Computed values

Li7Rh5Ir2B4 (Amm2, orthorhombic)
functional: DFT (r2SCAN)
volume: 12.4 Å³/atom

RuSeS (Pca21, orthorhombic)
functional: DFT (r2SCAN)
density: 7.20 g/cm³
cohesive energy: 4.52 eV/atom

LuFeCo (Imma, orthorhombic)
functional: DFT (PBE)
largest atomic moment: 2.22 μB
magnetisation: 0.75 T
size of the spin polarisation at Fermi level: 53 %
lead of parallel spins over the best other order: 62 meV per magnetic atom

HfNF (P21/c)
functional: r2SCANh
computed least direct gap: 4.09 eV
density: 9.49 g/cm³
energy above competing phases: -56 meV/atom